Compound & System & Functional & Result \\
\hline
second intermediate in the aqueous cleavage of the Si-H bond of Si(OSiH3)2(SiH3)-H (a cluster model of silicon's native oxide) by HF2⁻ & 3 further explicit waters, etchant at 1 mol/L, associative path; at this point: adduct & B3LYP-D4/C-PCM & Si-H distance (bond to the leaving group) 1.484 Å; Si-F distance (new bond) 1.836 Å; angle between the new bond and the bond to the leaving group 86 degrees \\
intermediate in the aqueous cleavage of the Si-H bond of Si(OH)3-H by HF & 3 further explicit waters, etchant at 1 mol/L, associative path; at this point: adduct & B3LYP-D4/C-PCM & Si-H distance (bond to the leaving group) 1.485 Å; Si-F distance (new bond) 1.737 Å; angle between the new bond and the bond to the leaving group 89 degrees \\
gaseous SiH(OEt)3 & name: triethoxysilane & ωB97X-D3(BJ) & Si-H distance (center to ligand) 1.478 Å; shortest Si-O distance (center to ligand) 1.631 Å; longest Si-O distance (center to ligand) 1.641 Å; smallest H-Si-O angle 106 degrees; largest H-Si-O angle 114 degrees; smallest O-Si-O angle 106 degrees \\